Formula, Case, Functional, Remark, "E_bind(F) referenced to F interstitial 5.2 Å deep in a-Al2O3, E_F = E_V of GaN, positive for binding [eV]"
oxygen-vacancy–fluorine complex near the interface of Al2O3-capped GaN(0001), "GaN(000-1)/a-Al2O3, N face, interface 2, distance 1.1 Å into a-Al2O3", HSE06, one site in one model; a nearby site is lower; a lower state of another sort isn't counted; a lower structure may be missing; not checked against measurements, 3.67